Relaxed structures from a DFT study of interstitial F at the Ga core of the perfect 60° dislocation in GaAs (F-43m)

They can include metastable forms and reference structures, such as a clean host or a free molecule. Learned potentials proposed many of the starting structures, and made any amorphous part.

The defect in the dipole's cell (As288FGa288, charge -3), relaxed in r2SCAN:
577
Lattice="18.9511 -19.7375 -0.8986 22.6495 19.7375 0.508 0 0 16.0337" pbc="T T T"
As 24.772 -0.428 -0.192
Ga 26.979 0.512 -0.206
As 23.005 -3.707 0.007
Ga 18.331 -2.878 -0.001
Ga 25.311 -2.863 0.009
Ga 23.176 -6.169 0.136
As 16.095 -3.754 0.086
As 20.648 -16.859 0.199
Ga 23.026 -16.025 0.199
As 23.191 -13.559 0.228
Ga 25.556 -12.763 0.249
As 25.607 -10.273 0.224
Ga 20.925 -9.452 0.216
As 20.869 -6.992 0.158
As 27.957 -6.913 0.199
Ga 16.263 -6.194 0.22
As 30.329 -3.419 0.171
Ga 16.12 -16.038 0.255
As 16.275 -13.582 0.317
Ga 18.577 -12.742 0.257
As 18.62 -10.286 0.26
Ga 27.953 -9.429 0.269
Ga 30.297 -5.965 0.274
Ga 14.065 -9.484 0.38
As 14.008 -7.061 0.386
Ga 11.643 -3.019 0.414
As 11.139 -0.646 0.387
As 11.782 -10.294 0.508
Ga 32.872 -2.726 0.484
Ga 9.473 -6.371 0.62
As 40.44 -0.435 0.649
As 7.161 -7.053 0.727
As 9.47 -3.988 0.744
As 33.504 -0.303 0.653
Ga 35.91 0.442 0.651
As 36.463 2.867 0.821
Ga 5.171 -2.855 0.877
Ga 1.204 0.443 1.04
Ga 32.136 3.956 0.996
Ga 34.439 7.035 0.953
As 5.717 -0.442 1.067
Ga 8.136 0.335 1.067
As 8.824 2.744 1.134
As 32.128 6.35 1.058
As 29.892 3.129 1.188
Ga 29.814 10.275 1.166
Ga 11.361 3.454 1.281
As 11.318 6.007 1.254
Ga 13.651 6.934 1.34
Ga 27.555 7.088 1.27
As 13.658 9.454 1.278
As 27.517 9.506 1.276
As 16.063 12.767 1.348
Ga 25.33 13.591 1.346
Ga 25.439 3.753 1.438
As 18.406 6.151 1.42
As 25.306 6.199 1.373
Ga 20.711 6.982 1.417
As 20.67 9.443 1.384
Ga 16.001 10.28 1.353
Ga 22.973 10.281 1.36
As 23.028 12.738 1.383
Ga 18.422 13.562 1.396
As 25.506 16.041 1.419
As 16.255 2.836 1.482
As 23.204 2.865 1.53
Ga 18.557 3.685 1.51
As 18.626 16.024 1.45
Ga 20.996 16.867 1.464
As 14.444 -0.541 1.554
Ga 16.673 0.389 1.68
As 21.339 -0.44 1.768
As 28.258 -0.347 1.802
Ga 23.59 0.421 1.765
As 19.512 -3.717 2.024
Ga 21.788 -2.879 1.985
Ga 30.269 0.896 2.031
As 26.599 -3.649 2.053
Ga 14.929 -2.926 2.074
Ga 28.947 -2.757 2.12
As 17.202 -16.882 2.245
Ga 19.536 -16.024 2.211
Ga 22.04 -12.733 2.233
As 22.092 -10.268 2.221
Ga 24.423 -9.449 2.219
As 17.416 -7.015 2.224
As 24.387 -6.974 2.155
Ga 19.694 -6.171 2.155
Ga 26.716 -6.126 2.18
As 19.71 -13.564 2.253
Ga 15.176 -12.735 2.337
As 29.121 -10.312 2.291
Ga 17.479 -9.461 2.27
As 31.476 -6.876 2.307
As 15.196 -10.298 2.369
Ga 12.867 -6.267 2.409
Ga 33.854 -6.111 2.448
As 12.748 -3.855 2.397
Ga 10.636 -9.526 2.537
As 34.022 -3.631 2.49
As 10.611 -7.127 2.596
Ga 36.452 -2.86 2.561
As 36.981 -0.429 2.646
Ga 39.358 0.419 2.658
Ga 32.579 0.712 2.715
Ga 6.073 -6.208 2.756
Ga 8.461 -3.093 2.792
Ga 35.457 3.779 2.848
As 6.159 -3.776 2.856
As 35.536 6.205 2.936
As 2.289 -0.415 3.031
As 33.168 3.074 2.972
As 9.048 -0.727 3.095
Ga 4.659 0.438 3.068
As 5.209 2.865 3.098
Ga 7.654 3.622 3.135
Ga 30.994 7.106 3.091
As 30.963 9.511 3.148
Ga 28.769 3.901 3.218
As 7.763 6.114 3.158
Ga 10.142 6.899 3.238
As 12.675 2.708 3.322
As 28.713 6.313 3.253
Ga 12.489 10.335 3.264
Ga 26.391 10.312 3.296
As 26.424 12.747 3.336
Ga 13.147 0.242 3.439
As 26.596 2.921 3.443
Ga 14.989 3.64 3.444
As 14.878 6.125 3.368
As 21.88 6.162 3.429
Ga 17.205 6.967 3.41
Ga 24.158 7.011 3.381
As 17.181 9.443 3.365
As 24.111 9.46 3.36
Ga 19.508 10.264 3.387
As 19.574 12.729 3.395
Ga 21.9 13.565 3.396
Ga 24.436 16.892 3.438
As 19.765 2.859 3.541
Ga 22.039 3.705 3.518
As 22.104 16.022 3.454
As 17.887 -0.445 3.733
Ga 20.145 0.411 3.731
As 24.821 -0.425 3.794
Ga 27.049 0.506 3.76
As 23.012 -3.704 4.015
Ga 18.33 -2.878 4.008
Ga 25.321 -2.865 4.02
Ga 23.181 -6.167 4.144
As 16.095 -3.754 4.095
As 20.653 -16.858 4.204
Ga 23.029 -16.024 4.206
As 23.192 -13.558 4.236
As 25.607 -10.273 4.232
Ga 20.927 -9.45 4.224
As 20.872 -6.99 4.166
As 27.958 -6.915 4.208
Ga 16.263 -6.194 4.229
As 30.341 -3.431 4.184
Ga 16.123 -16.036 4.265
As 16.276 -13.58 4.326
Ga 25.556 -12.762 4.257
Ga 18.579 -12.74 4.266
As 18.622 -10.284 4.268
Ga 27.954 -9.43 4.277
Ga 30.301 -5.976 4.285
Ga 14.064 -9.485 4.39
As 14.008 -7.062 4.395
Ga 11.643 -3.02 4.423
As 11.137 -0.646 4.396
As 11.782 -10.295 4.517
Ga 32.879 -2.737 4.494
Ga 9.472 -6.372 4.629
As 40.464 -0.439 4.638
As 7.16 -7.053 4.736
As 33.524 -0.313 4.686
Ga 35.932 0.444 4.667
As 9.469 -3.989 4.753
As 36.465 2.871 4.834
Ga 5.169 -2.855 4.886
Ga 1.219 0.444 5.038
Ga 32.136 3.951 5.017
Ga 34.439 7.034 4.965
As 5.712 -0.441 5.077
Ga 8.133 0.335 5.077
As 8.822 2.744 5.143
As 32.128 6.346 5.071
As 29.9 3.106 5.21
Ga 29.812 10.276 5.176
Ga 11.359 3.454 5.291
As 11.317 6.005 5.263
Ga 13.65 6.932 5.349
Ga 27.563 7.07 5.276
As 13.658 9.451 5.288
As 27.52 9.493 5.281
Ga 25.455 3.74 5.449
As 18.404 6.153 5.43
As 25.312 6.187 5.378
Ga 20.709 6.983 5.428
As 20.668 9.445 5.394
Ga 16.002 10.274 5.36
Ga 22.971 10.283 5.371
As 23.026 12.74 5.393
As 16.068 12.757 5.353
Ga 18.425 13.559 5.402
Ga 25.328 13.594 5.355
As 25.503 16.044 5.428
As 16.253 2.837 5.491
As 23.214 2.862 5.533
Ga 18.555 3.687 5.52
As 18.635 16.02 5.451
Ga 21.004 16.865 5.468
As 14.441 -0.541 5.564
Ga 16.669 0.39 5.691
As 21.359 -0.439 5.767
As 28.28 -0.352 5.803
Ga 23.618 0.419 5.757
As 19.515 -3.715 6.032
Ga 21.792 -2.879 5.992
As 26.606 -3.649 6.063
Ga 14.928 -2.926 6.082
Ga 28.959 -2.761 6.133
Ga 30.297 0.879 6.087
Ga 19.544 -16.021 6.218
Ga 22.043 -12.732 6.241
As 22.094 -10.266 6.229
Ga 24.425 -9.448 6.227
As 17.417 -7.014 6.232
As 24.389 -6.974 6.163
Ga 19.696 -6.169 6.163
Ga 26.719 -6.126 6.19
As 17.215 -16.878 6.251
As 19.714 -13.562 6.261
Ga 15.178 -12.733 6.347
As 29.12 -10.313 6.3
Ga 17.48 -9.46 6.278
As 31.479 -6.881 6.317
As 15.197 -10.298 6.378
Ga 12.866 -6.268 6.418
As 12.747 -3.855 6.406
Ga 10.635 -9.527 6.546
Ga 33.86 -6.124 6.451
As 34.043 -3.651 6.484
As 10.611 -7.128 6.605
Ga 36.471 -2.865 6.565
As 37.057 -0.442 6.623
Ga 39.407 0.421 6.649
Ga 6.072 -6.207 6.765
Ga 8.46 -3.093 6.801
Ga 32.623 0.712 6.753
As 6.158 -3.776 6.864
Ga 35.458 3.78 6.864
As 35.538 6.206 6.948
As 2.281 -0.412 7.044
As 33.168 3.081 6.996
As 9.047 -0.727 7.104
Ga 4.654 0.439 7.08
As 5.207 2.864 7.107
Ga 7.652 3.622 7.144
Ga 30.99 7.106 7.102
As 7.762 6.113 7.167
Ga 10.141 6.898 7.247
As 30.962 9.51 7.157
As 12.674 2.709 7.331
Ga 28.786 3.882 7.264
As 28.715 6.299 7.261
Ga 12.489 10.332 7.274
Ga 26.391 10.309 7.298
As 26.423 12.745 7.341
Ga 13.145 0.242 7.45
As 14.877 6.126 7.378
As 21.882 6.159 7.435
Ga 17.204 6.969 7.42
Ga 24.163 7.004 7.387
As 17.18 9.445 7.376
As 24.112 9.456 7.367
Ga 19.506 10.266 7.398
As 19.572 12.731 7.406
Ga 21.898 13.568 7.406
Ga 24.433 16.895 7.448
As 19.769 2.858 7.546
As 26.605 2.907 7.453
Ga 14.988 3.641 7.454
Ga 22.045 3.701 7.523
As 22.102 16.026 7.465
As 17.895 -0.444 7.738
Ga 20.157 0.411 7.732
As 24.819 -0.431 7.796
Ga 27.052 0.484 7.764
As 23.012 -3.707 8.023
Ga 18.331 -2.878 8.015
Ga 25.321 -2.869 8.029
As 16.095 -3.754 8.103
As 20.651 -16.858 8.215
Ga 23.028 -16.025 8.216
As 23.192 -13.558 8.245
As 25.608 -10.273 8.241
Ga 20.928 -9.45 8.232
As 20.872 -6.99 8.174
As 27.962 -6.913 8.218
Ga 16.263 -6.194 8.237
Ga 23.18 -6.168 8.153
As 30.355 -3.423 8.194
Ga 16.134 -16.033 8.271
As 16.283 -13.578 8.334
Ga 25.556 -12.762 8.266
Ga 18.584 -12.739 8.274
As 18.624 -10.283 8.276
Ga 27.955 -9.428 8.286
Ga 30.307 -5.969 8.293
Ga 14.063 -9.486 8.398
As 14.008 -7.063 8.403
Ga 11.642 -3.02 8.431
As 11.135 -0.647 8.405
As 11.78 -10.298 8.526
Ga 32.92 -2.756 8.489
Ga 9.471 -6.372 8.637
As 33.705 -0.373 8.607
Ga 36.046 0.435 8.641
As 7.16 -7.053 8.744
As 40.452 -0.434 8.662
As 9.468 -3.989 8.761
As 36.483 2.873 8.84
Ga 5.168 -2.855 8.895
Ga 32.094 3.945 9.035
Ga 34.433 7.029 8.975
As 5.71 -0.441 9.086
Ga 8.131 0.335 9.085
Ga 1.211 0.444 9.056
As 32.121 6.341 9.081
As 8.822 2.744 9.151
Ga 29.811 10.275 9.185
As 29.882 3.047 9.255
Ga 11.358 3.455 9.3
As 11.317 6.006 9.272
Ga 27.56 7.076 9.277
As 13.658 9.454 9.299
As 27.518 9.497 9.285
As 18.405 6.152 9.438
As 25.314 6.18 9.385
Ga 13.65 6.934 9.36
Ga 20.711 6.982 9.434
As 20.669 9.444 9.402
Ga 16.002 10.277 9.372
Ga 22.972 10.282 9.377
As 23.026 12.739 9.401
As 16.066 12.762 9.368
Ga 18.423 13.561 9.414
Ga 25.328 13.593 9.362
As 25.503 16.043 9.437
As 16.255 2.837 9.498
As 23.215 2.859 9.54
Ga 18.557 3.686 9.527
Ga 25.46 3.728 9.457
As 18.633 16.023 9.468
Ga 21.001 16.869 9.48
As 14.444 -0.54 9.571
Ga 16.674 0.39 9.697
As 21.36 -0.439 9.773
As 28.267 -0.36 9.79
Ga 23.621 0.416 9.764
As 19.514 -3.715 10.04
Ga 21.791 -2.88 9.999
Ga 30.397 0.72 10.046
As 26.597 -3.66 10.073
Ga 14.928 -2.926 10.09
Ga 28.939 -2.752 10.125
Ga 19.541 -16.023 10.23
As 22.092 -10.269 10.238
Ga 24.423 -9.452 10.236
As 17.417 -7.013 10.24
As 24.385 -6.978 10.172
Ga 19.695 -6.169 10.171
Ga 26.713 -6.132 10.198
As 17.21 -16.881 10.264
As 19.712 -13.564 10.271
Ga 22.041 -12.734 10.251
As 29.121 -10.31 10.309
Ga 17.481 -9.459 10.286
As 31.475 -6.871 10.332
Ga 15.181 -12.732 10.354
As 15.198 -10.297 10.386
Ga 12.867 -6.267 10.425
As 12.747 -3.855 10.414
Ga 33.855 -6.113 10.468
As 34.034 -3.637 10.516
Ga 10.634 -9.526 10.554
As 10.611 -7.127 10.613
Ga 36.463 -2.858 10.58
Ga 32.743 0.675 10.572
As 37.022 -0.434 10.676
Ga 39.383 0.418 10.681
Ga 6.072 -6.207 10.773
Ga 8.46 -3.093 10.809
As 6.158 -3.776 10.873
Ga 35.457 3.781 10.867
As 33.176 3.06 10.978
As 35.543 6.206 10.953
As 9.047 -0.727 11.113
As 2.28 -0.413 11.056
Ga 4.653 0.439 11.089
As 5.207 2.864 11.116
Ga 30.985 7.105 11.11
Ga 7.653 3.622 11.153
Ga 28.768 3.905 11.242
As 7.763 6.114 11.175
As 30.962 9.51 11.166
As 12.676 2.709 11.339
As 28.704 6.316 11.266
Ga 10.142 6.9 11.256
Ga 12.488 10.339 11.284
Ga 26.391 10.309 11.305
As 26.423 12.745 11.349
As 14.879 6.126 11.386
As 21.883 6.158 11.442
Ga 17.206 6.969 11.428
Ga 24.164 7.004 11.391
As 17.181 9.445 11.385
As 24.112 9.455 11.373
Ga 19.508 10.266 11.406
As 19.572 12.731 11.416
Ga 21.899 13.568 11.414
Ga 13.148 0.243 11.456
As 26.604 2.897 11.466
Ga 14.989 3.641 11.461
Ga 22.044 3.7 11.528
As 22.101 16.026 11.475
Ga 24.433 16.894 11.458
As 19.768 2.858 11.554
As 17.896 -0.444 11.745
Ga 20.157 0.41 11.739
As 24.823 -0.425 11.804
Ga 27.071 0.467 11.78
As 23.007 -3.708 12.031
Ga 18.331 -2.878 12.024
Ga 25.314 -2.865 12.035
F 30.357 0.154 12.04
As 16.095 -3.753 12.111
As 20.651 -16.858 12.226
Ga 23.028 -16.025 12.225
As 25.608 -10.272 12.25
Ga 20.925 -9.452 12.241
As 20.87 -6.992 12.183
As 27.959 -6.91 12.227
Ga 16.263 -6.194 12.245
Ga 23.178 -6.169 12.161
As 30.329 -3.4 12.205
Ga 16.12 -16.039 12.281
As 16.277 -13.583 12.343
As 23.193 -13.558 12.254
Ga 25.557 -12.762 12.274
Ga 18.579 -12.742 12.283
As 18.621 -10.286 12.285
Ga 27.955 -9.426 12.294
Ga 30.297 -5.946 12.303
Ga 14.064 -9.484 12.406
As 14.008 -7.061 12.411
Ga 11.643 -3.019 12.439
As 11.137 -0.646 12.412
As 11.782 -10.295 12.533
Ga 32.886 -2.699 12.501
Ga 9.472 -6.371 12.645
As 40.45 -0.436 12.68
As 33.544 -0.29 12.662
Ga 35.927 0.43 12.682
As 7.16 -7.052 12.752
As 9.47 -3.989 12.769
As 36.466 2.861 12.848
Ga 5.168 -2.855 12.903
Ga 32.122 3.936 13.031
Ga 34.438 7.034 12.979
As 5.711 -0.441 13.095
Ga 8.132 0.335 13.094
Ga 1.209 0.443 13.068
As 32.13 6.336 13.08
As 8.822 2.744 13.159
Ga 29.811 10.277 13.192
As 29.868 3.158 13.251
Ga 11.36 3.454 13.308
As 11.318 6.006 13.28
Ga 27.557 7.081 13.286
As 13.658 9.454 13.306
As 27.517 9.502 13.296
As 18.406 6.152 13.445
As 25.311 6.185 13.392
Ga 13.651 6.934 13.367
Ga 20.712 6.982 13.442
As 20.67 9.444 13.41
Ga 16.002 10.279 13.381
Ga 22.973 10.282 13.385
As 23.027 12.739 13.408
As 16.065 12.765 13.378
Ga 18.423 13.563 13.423
Ga 25.329 13.592 13.371
As 25.503 16.042 13.446
As 16.256 2.837 13.506
As 23.209 2.86 13.549
Ga 18.557 3.686 13.534
Ga 25.45 3.734 13.453
As 18.629 16.025 13.48
Ga 20.998 16.867 13.491
As 14.445 -0.541 13.579
Ga 16.674 0.39 13.704
As 21.357 -0.439 13.782
Ga 23.617 0.418 13.769
Ga 30.241 0.825 13.841
As 28.159 -0.34 13.914
As 19.513 -3.716 14.048
Ga 21.789 -2.88 14.008
As 26.592 -3.654 14.08
Ga 14.929 -2.926 14.098
Ga 28.924 -2.721 14.143
Ga 19.536 -16.024 14.237
As 22.091 -10.269 14.247
Ga 24.422 -9.451 14.244
As 17.416 -7.015 14.249
As 24.383 -6.977 14.181
Ga 19.694 -6.17 14.18
Ga 26.71 -6.127 14.205
As 17.204 -16.883 14.271
As 19.71 -13.565 14.279
Ga 22.04 -12.734 14.259
As 29.121 -10.31 14.317
Ga 17.479 -9.462 14.295
As 31.474 -6.87 14.332
Ga 15.174 -12.737 14.362
As 15.195 -10.3 14.394
Ga 12.867 -6.267 14.434
As 12.748 -3.854 14.422
Ga 33.852 -6.103 14.473
As 34.016 -3.624 14.513
Ga 10.635 -9.526 14.561
As 10.611 -7.127 14.621
Ga 36.448 -2.858 14.589
As 36.993 -0.431 14.68
Ga 39.363 0.418 14.688
Ga 32.501 0.697 14.708
Ga 6.073 -6.207 14.781
Ga 8.461 -3.092 14.817
As 6.16 -3.776 14.881
Ga 35.446 3.771 14.871
As 33.163 3.05 14.997
As 35.535 6.2 14.96
As 9.05 -0.727 15.12
As 2.281 -0.414 15.066
Ga 4.654 0.438 15.098
As 5.208 2.864 15.125
Ga 30.99 7.102 15.11
Ga 7.654 3.622 15.161
Ga 28.749 3.928 15.247
As 7.763 6.114 15.184
As 30.963 9.508 15.171
As 12.677 2.708 15.347
As 28.701 6.333 15.284
Ga 10.143 6.9 15.263
Ga 12.488 10.34 15.288
Ga 26.391 10.31 15.316
As 14.88 6.125 15.393
Ga 17.206 6.969 15.436
Ga 24.161 7.007 15.399
As 17.181 9.445 15.393
As 24.112 9.457 15.382
Ga 19.508 10.266 15.413
As 19.573 12.731 15.424
As 26.424 12.745 15.359
Ga 21.9 13.567 15.423
Ga 13.149 0.242 15.464
As 26.583 2.93 15.481
Ga 14.991 3.641 15.469
Ga 22.041 3.702 15.538
As 21.882 6.159 15.452
As 22.102 16.024 15.484
Ga 24.433 16.893 15.466
As 19.766 2.858 15.563
Ga 20.155 0.411 15.748
As 17.895 -0.444 15.754
